Simulation summary

| crystal | symmetry | system | theory | theoretical band-gap energy [eV] |
|---|---|---|---|---|
| O3-NaScO2 | R-3m | +4.5% shear strain between [0001] and [1-100] | TASK | 5.27 |